Computed values

Within r2SCAN meta-GGA, the (130) surface of La2Pt3Al4Si2 (space group Cmmm) (ending in La over Al) is found to have an outward displacement of the outermost La atoms relative to the slab centre of -0.22 angstrom.
Within r2SCAN meta-GGA, the (130) face of KBi₂CuS₄ (space group Cmc2₁) (Cu termination above K) is found to have an outward displacement of the outermost Cu atoms relative to the slab centre of -1.74 angstrom.